Relaxed structures from a DFT study of a W vacancy near the interface of h-BN on monolayer WSe2

They can include metastable forms and reference structures, such as a clean host or a free molecule. Learned potentials proposed many of the starting structures, and made any amorphous part.

A periodic cell (B168N168Se64W31, charge +1, net moment 3 μB), relaxed in HSE06+D3(BJ):
431
Lattice="13.1978 11.4296 0 -13.1978 11.4296 0 0 0 16.7688" pbc="T T T"
Se 3.413 3.911 1.617
Se -3.209 3.958 1.59
Se 0.068 3.966 1.569
Se -4.849 6.812 1.586
Se -1.547 6.81 1.594
Se 1.76 6.798 1.587
Se 5.058 6.8 1.591
Se -6.525 9.692 1.618
Se -3.196 9.661 1.59
Se 0.11 9.66 1.587
Se 3.406 9.654 1.592
Se 6.701 9.666 1.588
Se 9.999 9.666 1.59
Se -1.518 12.516 1.589
Se 1.767 12.51 1.589
Se 5.054 12.514 1.587
Se 8.346 12.518 1.588
Se 11.625 12.536 1.578
Se -4.771 12.553 1.566
Se -6.43 15.414 1.565
Se -3.165 15.393 1.591
Se 0.115 15.367 1.585
Se 3.405 15.366 1.59
Se 6.702 15.37 1.591
Se -4.831 18.25 1.589
Se -1.534 18.233 1.59
Se 1.757 18.205 1.577
Se 5.056 18.192 1.57
Se 0.097 21.092 1.587
Se -9.8 9.683 1.68
Se -11.422 12.5 1.686
Se -8.087 12.549 1.67
W 0.04 0.131 3.24
W -1.556 3.008 3.24
W 1.671 3.011 3.24
W -6.49 5.849 3.24
W 3.406 5.846 3.24
W -3.205 5.861 3.24
W 0.107 5.854 3.24
W 6.722 5.864 3.24
W -8.174 8.628 3.24
W -4.851 8.713 3.24
W -1.542 8.717 3.24
W 1.754 8.7 3.24
W 5.059 8.705 3.24
W 8.353 8.72 3.24
W -6.384 11.639 3.24
W -3.169 11.569 3.24
W 0.122 11.559 3.24
W 3.412 11.56 3.24
W 6.7 11.567 3.24
W 9.991 11.573 3.24
W -4.812 14.44 3.24
W -1.525 14.422 3.24
W 1.757 14.415 3.24
W 5.054 14.415 3.24
W 8.349 14.421 3.24
W -8.031 14.482 3.24
W -3.181 17.295 3.24
W 0.111 17.266 3.24
W 3.411 17.27 3.24
W -1.546 20.141 3.24
W 1.713 20.09 3.24
Se -9.801 9.684 4.799
Se -11.422 12.501 4.792
Se -8.086 12.549 4.811
Se 3.413 3.911 4.863
Se -3.209 3.958 4.889
Se 0.068 3.966 4.91
Se -4.849 6.812 4.893
Se -1.547 6.81 4.885
Se 1.76 6.798 4.892
Se 5.058 6.8 4.888
Se -6.525 9.692 4.862
Se -3.196 9.661 4.889
Se 0.11 9.66 4.892
Se 3.406 9.654 4.888
Se 6.701 9.666 4.891
Se 9.999 9.667 4.889
Se -1.518 12.516 4.891
Se 1.767 12.51 4.891
Se 5.054 12.514 4.893
Se 8.346 12.518 4.891
Se 11.625 12.536 4.901
Se -4.771 12.552 4.915
Se -6.429 15.415 4.915
Se -3.164 15.393 4.889
Se 0.115 15.367 4.894
Se 3.405 15.366 4.89
Se 6.702 15.369 4.889
Se -1.534 18.233 4.89
Se 1.757 18.205 4.902
Se 5.055 18.192 4.909
Se -4.831 18.25 4.891
Se 0.097 21.093 4.892
B 0.203 1.094 8.269
B -2.155 1.91 8.28
N -0.74 2.183 8.268
B 2.088 2.726 8.279
N -3.097 2.998 8.29
B -0.269 3.543 8.273
N 1.146 3.815 8.273
B -2.626 4.359 8.279
B 3.973 4.359 8.271
N -1.212 4.632 8.274
B -4.983 5.175 8.279
B 1.616 5.176 8.272
N -3.568 5.448 8.273
N 3.031 5.448 8.265
B -0.741 5.992 8.29
B 5.858 5.993 8.289
N -5.926 6.264 8.277
N 0.673 6.264 8.277
B -3.097 6.809 8.288
B 3.502 6.809 8.285
N -1.683 7.081 8.309
N 4.915 7.081 8.307
B -5.454 7.624 8.278
B 1.145 7.625 8.283
B 7.744 7.625 8.285
N -4.039 7.897 8.275
N 2.559 7.897 8.276
B -7.811 8.441 8.285
B -1.211 8.441 8.299
B 5.388 8.441 8.299
N -6.396 8.712 8.277
N 0.203 8.712 8.29
N 6.801 8.712 8.291
B -10.167 9.258 8.26
B -3.568 9.258 8.277
B 3.031 9.258 8.28
B 9.63 9.258 8.281
N -8.752 9.53 8.265
N -2.153 9.53 8.285
N 4.446 9.53 8.286
B -5.926 10.074 8.27
B 0.674 10.074 8.28
B 7.272 10.074 8.281
N -11.111 10.346 8.255
N -4.511 10.346 8.27
N 2.087 10.346 8.276
N 8.686 10.347 8.277
B -8.282 10.89 8.26
B -1.683 10.89 8.279
B 4.916 10.89 8.28
B 11.515 10.89 8.275
N -6.868 11.163 8.262
N -0.269 11.163 8.273
N 6.33 11.163 8.274
B -10.639 11.707 8.264
B -4.04 11.707 8.289
B 2.558 11.707 8.292
B 9.157 11.707 8.291
N -9.225 11.979 8.259
N -2.626 11.979 8.279
N 3.972 11.979 8.281
N 10.571 11.979 8.278
B -6.397 12.524 8.281
B 0.203 12.524 8.29
B 6.802 12.524 8.29
N -11.582 12.796 8.279
N -4.983 12.796 8.305
N 1.616 12.796 8.31
N 8.215 12.796 8.31
B -8.754 13.339 8.268
B -2.154 13.339 8.284
B 4.445 13.339 8.285
N -7.339 13.612 8.27
N -0.74 13.612 8.28
N 5.859 13.612 8.279
B -4.511 14.156 8.3
B 2.088 14.156 8.301
B 8.687 14.156 8.3
N -9.696 14.427 8.276
N -3.097 14.427 8.291
N 3.502 14.427 8.291
B -6.867 14.973 8.278
B -0.269 14.973 8.283
B 6.33 14.973 8.281
N -5.453 15.245 8.287
N 1.146 15.244 8.288
N 7.745 15.245 8.287
B -2.626 15.789 8.282
B 3.973 15.788 8.28
N -7.811 16.061 8.27
N -1.212 16.061 8.278
N 5.387 16.061 8.276
B -4.982 16.606 8.281
B 1.616 16.605 8.279
N -3.568 16.878 8.275
N 3.03 16.878 8.271
B -0.741 17.422 8.292
B 5.858 17.422 8.288
N -5.926 17.693 8.28
N 0.673 17.693 8.279
B -3.097 18.239 8.291
B 3.502 18.239 8.283
N -1.683 18.511 8.31
N 4.915 18.511 8.301
B 1.145 19.054 8.278
N -4.039 19.327 8.28
N 2.559 19.327 8.268
B -1.212 19.87 8.297
N 0.202 20.142 8.282
N -2.153 20.959 8.285
B 0.674 21.503 8.266
N -0.269 22.592 8.26
N 0.202 1.094 11.624
N -2.154 1.91 11.624
B -0.74 2.182 11.624
N 2.088 2.727 11.624
B -3.097 2.999 11.624
N -0.269 3.543 11.624
B 1.145 3.815 11.624
N -2.626 4.36 11.624
N 3.973 4.36 11.624
B -1.212 4.632 11.624
N -4.982 5.176 11.624
N 1.617 5.176 11.624
B -3.568 5.448 11.624
B 3.031 5.448 11.624
N -0.74 5.992 11.624
N 5.859 5.992 11.624
B -5.925 6.264 11.624
B 0.674 6.265 11.624
N -3.097 6.809 11.624
N 3.502 6.809 11.624
B -1.683 7.081 11.624
B 4.916 7.081 11.624
N -5.454 7.625 11.624
N 1.145 7.625 11.624
N 7.744 7.625 11.624
B -4.04 7.897 11.624
B 2.559 7.897 11.624
N -7.81 8.442 11.624
N -1.212 8.442 11.624
N 5.387 8.442 11.624
B -6.396 8.714 11.624
B 0.203 8.714 11.624
B 6.801 8.714 11.624
N -10.167 9.258 11.624
N -3.568 9.258 11.624
N 3.031 9.258 11.624
N 9.63 9.258 11.624
B -8.753 9.53 11.624
B -2.154 9.53 11.624
B 4.445 9.53 11.624
N -5.925 10.074 11.624
N 0.674 10.074 11.624
N 7.273 10.074 11.624
B -11.11 10.346 11.624
B -4.511 10.346 11.624
B 2.088 10.347 11.624
B 8.687 10.346 11.624
N -8.282 10.891 11.624
N -1.683 10.891 11.624
N 4.916 10.891 11.624
N 11.515 10.891 11.624
B -6.868 11.163 11.624
B -0.269 11.163 11.624
B 6.33 11.163 11.624
N -10.638 11.707 11.624
N -4.04 11.707 11.624
N 2.559 11.707 11.624
N 9.158 11.707 11.624
B -9.225 11.979 11.624
B -2.626 11.979 11.624
B 3.973 11.979 11.624
B 10.572 11.979 11.624
N -6.396 12.524 11.624
N 0.202 12.524 11.624
N 6.801 12.524 11.624
B -11.581 12.796 11.624
B -4.982 12.796 11.624
B 1.617 12.796 11.624
B 8.215 12.796 11.624
N -8.753 13.34 11.624
N -2.154 13.34 11.624
N 4.445 13.34 11.624
B -7.339 13.612 11.624
B -0.74 13.612 11.624
B 5.859 13.612 11.624
N -4.511 14.156 11.624
N 2.088 14.156 11.624
N 8.687 14.156 11.624
B -9.696 14.428 11.624
B -3.097 14.429 11.624
B 3.502 14.428 11.624
N -6.868 14.973 11.624
N -0.269 14.973 11.624
N 6.33 14.973 11.624
B -5.454 15.245 11.624
B 1.145 15.245 11.624
B 7.744 15.245 11.624
N -2.626 15.789 11.624
N 3.973 15.789 11.624
B -7.81 16.061 11.624
B -1.211 16.061 11.624
B 5.387 16.061 11.624
N -4.982 16.606 11.624
N 1.617 16.606 11.624
B -3.568 16.878 11.624
B 3.031 16.878 11.624
N -0.74 17.422 11.624
N 5.859 17.422 11.624
B -5.925 17.694 11.624
B 0.674 17.694 11.624
N -3.097 18.238 11.624
N 3.502 18.238 11.624
B -1.683 18.511 11.624
B 4.916 18.511 11.624
N 1.145 19.055 11.624
B -4.04 19.327 11.624
B 2.559 19.327 11.624
N -1.211 19.871 11.624
B 0.203 20.143 11.624
B -2.154 20.96 11.624
N 0.674 21.504 11.624
B -0.269 22.593 11.624
N -1.683 7.081 14.938
N 4.915 7.081 14.941
B -1.211 8.441 14.949
B 5.387 8.441 14.949
N -4.983 12.796 14.944
N 1.616 12.796 14.938
N 8.215 12.796 14.937
B -4.511 14.156 14.949
B 2.088 14.156 14.947
B 8.687 14.156 14.947
N -1.684 18.511 14.939
N 4.915 18.511 14.948
B 0.202 1.094 14.979
B -2.155 1.91 14.967
N -0.74 2.183 14.98
B 2.088 2.726 14.969
N -3.097 2.997 14.958
B -0.269 3.543 14.974
N 1.146 3.815 14.975
B -2.626 4.359 14.968
B 3.973 4.359 14.977
N -1.212 4.632 14.973
B -4.983 5.175 14.969
B 1.616 5.176 14.976
N -3.569 5.448 14.975
N 3.03 5.448 14.983
B -0.741 5.992 14.958
B 5.858 5.993 14.96
N -5.926 6.264 14.971
N 0.673 6.264 14.971
B -3.097 6.809 14.96
B 3.502 6.809 14.963
B -5.454 7.624 14.97
B 1.145 7.625 14.965
B 7.744 7.625 14.964
N -4.039 7.897 14.973
N 2.559 7.897 14.972
B -7.811 8.441 14.963
N -6.396 8.712 14.971
N 0.202 8.712 14.958
N 6.801 8.712 14.957
B -10.167 9.258 14.988
B -3.568 9.258 14.971
B 3.031 9.258 14.968
B 9.63 9.258 14.967
N -8.752 9.53 14.983
N -2.153 9.53 14.963
N 4.445 9.53 14.962
B -5.926 10.074 14.978
B 0.674 10.073 14.968
B 7.272 10.074 14.967
N -11.111 10.346 14.994
N -4.512 10.346 14.978
N 2.087 10.346 14.972
N 8.686 10.346 14.971
B -8.282 10.89 14.989
B -1.683 10.89 14.969
B 4.916 10.89 14.968
B 11.514 10.89 14.973
N -6.868 11.163 14.987
N -0.269 11.163 14.975
N 6.33 11.163 14.974
B -10.639 11.707 14.984
B -4.04 11.707 14.96
B 2.558 11.707 14.956
B 9.157 11.707 14.956
N -9.225 11.979 14.99
N -2.627 11.978 14.969
N 3.972 11.978 14.967
N 10.571 11.978 14.97
B -6.397 12.523 14.968
B 0.203 12.524 14.959
B 6.801 12.524 14.958
N -11.582 12.796 14.969
B -8.754 13.339 14.981
B -2.154 13.339 14.964
B 4.444 13.339 14.963
N -7.339 13.612 14.98
N -0.74 13.612 14.969
N 5.859 13.612 14.968
N -9.696 14.427 14.972
N -3.097 14.427 14.957
N 3.502 14.427 14.957
B -6.868 14.973 14.972
B -0.269 14.973 14.966
B 6.33 14.973 14.966
N -5.453 15.244 14.962
N 1.146 15.244 14.96
N 7.745 15.245 14.961
B -2.626 15.789 14.967
B 3.973 15.788 14.968
N -7.811 16.061 14.979
N -1.212 16.061 14.971
N 5.387 16.061 14.972
B -4.982 16.606 14.968
B 1.616 16.605 14.969
N -3.568 16.878 14.973
N 3.03 16.878 14.977
B -0.741 17.422 14.957
B 5.858 17.422 14.96
N -5.926 17.693 14.969
N 0.673 17.693 14.969
B -3.097 18.239 14.958
B 3.502 18.239 14.966
B 1.145 19.054 14.97
N -4.04 19.327 14.969
N 2.559 19.327 14.98
B -1.212 19.87 14.951
N 0.202 20.142 14.966
N -2.154 20.959 14.964
B 0.674 21.503 14.983
N -0.269 22.592 14.988

A periodic cell (B168N168Se64W31), relaxed in HSE06+D3(BJ):
431
Lattice="13.1978 11.4296 0 -13.1978 11.4296 0 0 0 16.7688" pbc="T T T"
Se 1.001 1.081 1.626
Se 2.719 3.915 1.618
Se -3.894 3.966 1.593
Se -0.598 3.967 1.582
Se -5.534 6.821 1.591
Se -2.239 6.819 1.58
Se 1.092 6.808 1.581
Se 4.391 6.801 1.598
Se 7.704 6.839 1.601
Se -10.401 9.608 1.622
Se -7.198 9.712 1.613
Se -3.873 9.669 1.572
Se -0.561 9.66 1.574
Se 2.749 9.655 1.591
Se 6.042 9.664 1.602
Se 9.351 9.679 1.604
Se -2.191 12.528 1.568
Se 1.097 12.506 1.579
Se 4.39 12.513 1.595
Se 7.665 12.517 1.607
Se -8.793 12.616 1.626
Se -5.489 12.554 1.573
Se 10.9 12.563 1.586
Se -7.089 15.447 1.576
Se -3.835 15.406 1.579
Se -0.547 15.366 1.574
Se 2.743 15.351 1.585
Se 6.038 15.361 1.599
Se 1.1 18.21 1.578
Se 4.398 18.15 1.576
Se -2.201 18.255 1.585
Se -0.512 21.113 1.622
W -2.247 3.029 3.244
W -3.886 5.872 3.239
W -0.581 5.883 3.225
W 2.735 5.851 3.239
W -8.842 8.625 3.191
W -5.526 8.73 3.232
W -2.223 8.726 3.223
W 1.085 8.71 3.231
W 4.393 8.704 3.247
W -3.837 11.578 3.215
W -0.555 11.563 3.223
W 2.738 11.56 3.239
W 12.573 11.651 3.198
W -2.196 14.428 3.223
W 1.092 14.407 3.231
W 4.387 14.412 3.247
W -8.715 14.46 3.193
W -5.472 14.454 3.233
W 2.736 17.246 3.238
W -3.84 17.302 3.239
W -0.562 17.265 3.225
W -2.194 20.154 3.245
W 0.996 3.024 3.285
W 6.058 5.883 3.252
W 7.701 8.731 3.255
W 6.025 11.563 3.255
W 9.313 11.578 3.262
W -7.103 11.651 3.279
W 7.675 14.423 3.254
W 6.04 17.264 3.252
W 1.123 20.06 3.284
Se 1.065 1.18 4.853
Se 2.756 3.914 4.86
Se -3.888 3.976 4.899
Se -0.625 4.017 4.901
Se -5.523 6.833 4.892
Se -2.231 6.831 4.877
Se 1.082 6.809 4.88
Se 4.381 6.801 4.896
Se 7.713 6.826 4.898
Se -10.51 9.609 4.852
Se -7.212 9.683 4.855
Se -3.868 9.68 4.873
Se -0.567 9.664 4.876
Se 2.734 9.655 4.886
Se 6.036 9.66 4.903
Se 9.357 9.669 4.906
Se -8.726 12.519 4.852
Se -2.193 12.525 4.871
Se 1.083 12.506 4.882
Se 4.376 12.513 4.899
Se 7.664 12.521 4.909
Se -5.428 12.555 4.891
Se 10.96 12.561 4.904
Se -7.116 15.397 4.896
Se -3.828 15.396 4.884
Se -0.555 15.362 4.878
Se 2.732 15.351 4.892
Se 6.031 15.366 4.904
Se -2.19 18.244 4.886
Se 1.077 18.159 4.9
Se 4.373 18.202 4.898
Se -0.524 21.142 4.863
B 0.263 1.09 8.275
B -2.094 1.906 8.288
N -0.681 2.179 8.275
B 2.147 2.721 8.28
N -3.037 2.994 8.285
B -0.21 3.539 8.279
N 1.204 3.811 8.271
B -2.567 4.356 8.285
B 4.032 4.354 8.277
N -1.153 4.628 8.296
B -4.924 5.172 8.286
B 1.675 5.171 8.279
N -3.509 5.445 8.277
N 3.09 5.444 8.27
B -0.681 5.988 8.302
B 5.918 5.988 8.303
N -5.867 6.259 8.3
N 0.732 6.259 8.299
B -3.037 6.805 8.28
B 3.562 6.804 8.281
N -1.623 7.077 8.299
N 4.976 7.077 8.304
B -5.395 7.62 8.279
B 1.204 7.62 8.282
B 7.803 7.62 8.29
N -3.981 7.893 8.269
N 2.619 7.893 8.273
B -7.752 8.438 8.278
B -1.152 8.437 8.28
B 5.447 8.437 8.291
N -6.337 8.709 8.271
N 0.262 8.709 8.275
N 6.861 8.709 8.287
B -10.109 9.254 8.27
B -3.51 9.254 8.273
B 3.089 9.254 8.28
B 9.689 9.254 8.284
N -8.694 9.526 8.269
N -2.095 9.526 8.269
N 4.504 9.526 8.281
B -5.867 10.071 8.272
B 0.733 10.07 8.277
B 7.332 10.07 8.289
N -11.052 10.343 8.289
N -4.453 10.343 8.285
N 2.146 10.343 8.292
N 8.745 10.343 8.3
B -8.224 10.887 8.273
B -1.624 10.886 8.275
B 4.975 10.886 8.29
B 11.575 10.887 8.283
N -6.809 11.159 8.266
N -0.21 11.159 8.268
N 6.389 11.159 8.283
B -10.579 11.703 8.295
B -3.981 11.703 8.296
B 2.618 11.703 8.303
B 9.218 11.703 8.308
N -9.166 11.974 8.296
N -2.567 11.974 8.294
N 4.032 11.974 8.308
N 10.631 11.974 8.303
B -6.337 12.52 8.279
B 0.262 12.52 8.278
B 6.861 12.52 8.292
N -11.521 12.792 8.299
N -4.922 12.792 8.299
N 1.677 12.792 8.3
N 8.276 12.792 8.31
B -8.694 13.334 8.277
B -2.095 13.335 8.28
B 4.504 13.335 8.292
N -7.279 13.608 8.275
N -0.681 13.608 8.27
N 5.918 13.608 8.283
B -4.451 14.152 8.284
B 2.147 14.152 8.287
B 8.746 14.152 8.293
N -9.636 14.424 8.276
N -3.037 14.424 8.278
N 3.562 14.424 8.285
B -6.809 14.968 8.28
B -0.21 14.969 8.278
B 6.388 14.969 8.287
N -5.394 15.241 8.276
N 1.204 15.24 8.277
N 7.803 15.241 8.282
B -2.566 15.785 8.28
B 4.032 15.785 8.285
N -7.752 16.058 8.29
N -1.153 16.058 8.291
N 5.445 16.058 8.298
B -4.923 16.601 8.284
B 1.675 16.601 8.285
N -3.509 16.874 8.275
N 3.089 16.874 8.276
B -0.681 17.418 8.303
B 5.917 17.418 8.302
N -5.866 17.689 8.304
N 0.732 17.689 8.303
B -3.037 18.235 8.285
B 3.561 18.235 8.283
N -1.623 18.507 8.303
N 4.976 18.507 8.297
B 1.205 19.05 8.285
N -3.98 19.323 8.279
N 2.618 19.322 8.275
B -1.151 19.867 8.286
N 0.262 20.138 8.278
N -2.095 20.955 8.277
B 0.734 21.5 8.277
N -0.21 22.589 8.273
N 0.261 1.089 11.627
N -2.095 1.906 11.628
B -0.681 2.177 11.627
N 2.147 2.722 11.626
B -3.038 2.994 11.628
N -0.21 3.538 11.626
B 1.204 3.81 11.625
N -2.567 4.355 11.625
N 4.032 4.355 11.625
B -1.153 4.627 11.625
N -4.923 5.171 11.625
N 1.675 5.171 11.624
B -3.51 5.443 11.624
B 3.089 5.443 11.625
N -0.681 5.988 11.623
N 5.917 5.988 11.625
B -5.866 6.26 11.624
B 0.733 6.26 11.623
N -3.038 6.804 11.621
N 3.561 6.804 11.625
B -1.624 7.076 11.621
B 4.975 7.076 11.626
N -5.395 7.62 11.621
N 1.204 7.62 11.622
N 7.803 7.621 11.627
B -3.981 7.892 11.62
B 2.618 7.893 11.624
N -7.752 8.437 11.623
N -1.153 8.437 11.619
N 5.446 8.437 11.627
B -6.338 8.709 11.621
B 0.261 8.709 11.62
B 6.86 8.709 11.628
N -10.108 9.253 11.624
N -3.509 9.253 11.618
N 3.089 9.253 11.624
N 9.688 9.253 11.628
B -8.695 9.526 11.623
B -2.096 9.525 11.618
B 4.503 9.525 11.626
N -5.866 10.07 11.62
N 0.732 10.07 11.62
N 7.331 10.07 11.629
B -11.051 10.342 11.625
B -4.452 10.342 11.619
B 2.147 10.342 11.622
B 8.746 10.342 11.629
N -8.223 10.886 11.623
N -1.624 10.886 11.617
N 4.975 10.886 11.627
N 11.574 10.886 11.629
B -6.809 11.158 11.621
B -0.21 11.158 11.619
B 6.389 11.158 11.629
N -10.58 11.702 11.626
N -3.981 11.702 11.618
N 2.618 11.703 11.623
N 9.217 11.702 11.63
B -9.166 11.975 11.624
B -2.567 11.975 11.618
B 4.032 11.975 11.626
B 10.631 11.975 11.629
N -6.338 12.519 11.621
N 0.261 12.519 11.619
N 6.86 12.519 11.629
B -11.522 12.791 11.626
B -4.924 12.791 11.619
B 1.675 12.791 11.622
B 8.274 12.791 11.629
N -8.694 13.335 11.624
N -2.096 13.335 11.618
N 4.503 13.335 11.626
B -7.281 13.607 11.623
B -0.682 13.608 11.619
B 5.918 13.607 11.628
N -4.452 14.152 11.62
N 2.147 14.152 11.622
N 8.746 14.152 11.628
B -9.637 14.424 11.625
B -3.038 14.424 11.62
B 3.561 14.424 11.625
N -6.809 14.968 11.623
N -0.21 14.968 11.62
N 6.389 14.968 11.627
B -5.395 15.24 11.622
B 1.204 15.24 11.622
B 7.803 15.24 11.627
N -2.567 15.785 11.621
N 4.032 15.785 11.625
B -7.752 16.057 11.625
B -1.153 16.057 11.621
B 5.446 16.057 11.625
N -4.924 16.601 11.624
N 1.675 16.601 11.623
B -3.51 16.873 11.623
B 3.089 16.873 11.624
N -0.681 17.417 11.623
N 5.918 17.417 11.624
B -5.866 17.689 11.625
B 0.733 17.69 11.623
N -3.038 18.234 11.625
N 3.561 18.234 11.624
B -1.624 18.506 11.624
B 4.975 18.506 11.624
N 1.204 19.05 11.624
B -3.981 19.322 11.627
B 2.618 19.323 11.624
N -1.153 19.867 11.626
B 0.261 20.139 11.625
B -2.095 20.955 11.628
N 0.733 21.499 11.626
B -0.21 22.588 11.627
B -0.681 5.986 14.942
B 5.918 5.986 14.949
N -5.866 6.258 14.947
N 0.733 6.258 14.944
N -1.623 7.076 14.94
N 4.976 7.075 14.95
N -4.452 10.341 14.946
B -3.98 11.701 14.935
B 2.619 11.701 14.943
N -2.566 11.972 14.935
N 4.033 11.972 14.947
N -4.922 12.79 14.938
N 1.677 12.79 14.939
N -1.153 16.056 14.948
B -0.681 17.416 14.941
B 5.918 17.417 14.947
N -5.866 17.687 14.95
N 0.733 17.687 14.944
N -1.622 18.505 14.944
N 4.976 18.505 14.949
B 0.264 1.088 14.982
B -2.094 1.904 14.969
N -0.681 2.177 14.981
B 2.148 2.72 14.973
N -3.037 2.993 14.972
B -0.21 3.537 14.972
N 1.204 3.809 14.978
B -2.566 4.354 14.967
B 4.032 4.353 14.973
N -1.153 4.627 14.955
B -4.923 5.17 14.965
B 1.676 5.169 14.968
N -3.509 5.443 14.972
N 3.09 5.442 14.979
B -3.037 6.803 14.961
B 3.562 6.803 14.968
B -5.394 7.619 14.962
B 1.205 7.618 14.959
B 7.804 7.618 14.967
N -3.98 7.891 14.969
N 2.619 7.891 14.973
B -7.751 8.436 14.966
B -1.152 8.435 14.954
B 5.447 8.435 14.966
N -6.336 8.707 14.969
N 0.263 8.707 14.96
N 6.862 8.707 14.973
B -10.109 9.253 14.979
B -3.509 9.253 14.96
B 3.09 9.252 14.968
B 9.689 9.252 14.975
N -8.694 9.524 14.977
N -2.095 9.524 14.963
N 4.504 9.524 14.975
B -5.866 10.069 14.964
B 0.733 10.068 14.96
B 7.333 10.068 14.973
N -11.051 10.341 14.965
N 2.147 10.341 14.952
N 8.746 10.341 14.963
B -8.223 10.885 14.971
B -1.624 10.885 14.954
B 4.975 10.884 14.968
B 11.575 10.885 14.975
N -6.808 11.157 14.972
N -0.209 11.157 14.964
N 6.39 11.157 14.98
B -10.579 11.701 14.96
B 9.218 11.701 14.954
N -9.165 11.972 14.956
N 10.631 11.972 14.956
B -6.337 12.518 14.962
B 0.263 12.518 14.956
B 6.862 12.518 14.971
N -11.521 12.79 14.959
N 8.276 12.79 14.954
B -8.693 13.332 14.974
B -2.095 13.333 14.952
B 4.504 13.333 14.963
N -7.279 13.606 14.972
N -0.68 13.606 14.963
N 5.918 13.606 14.977
B -4.451 14.15 14.954
B 2.148 14.15 14.956
B 8.747 14.15 14.967
N -9.636 14.422 14.977
N -3.036 14.422 14.959
N 3.562 14.422 14.965
B -6.809 14.966 14.967
B -0.21 14.967 14.96
B 6.389 14.967 14.971
N -5.394 15.239 14.968
N 1.205 15.238 14.966
N 7.803 15.239 14.974
B -2.566 15.783 14.96
B 4.033 15.783 14.966
N -7.752 16.056 14.958
N 5.446 16.056 14.957
B -4.923 16.599 14.963
B 1.676 16.6 14.961
N -3.509 16.872 14.97
N 3.09 16.872 14.972
B -3.036 18.233 14.964
B 3.562 18.233 14.965
B 1.205 19.048 14.963
N -3.98 19.321 14.977
N 2.619 19.32 14.972
B -1.151 19.865 14.965
N 0.263 20.136 14.972
N -2.095 20.953 14.98
B 0.734 21.498 14.977
N -0.209 22.587 14.985
